Simulation summary

* Mn$_{2}$CoSn$_{3}$ in Cmmm, orthorhombic: PBEsol total magnetic moment per atom 0.8 μB/atom
* Nb2Ni in I4/mcm: MACE-MPA-0 (machine-learned potential) (remark: without LO-TO splitting) highest Γ-point phonon frequency 252 cm^-1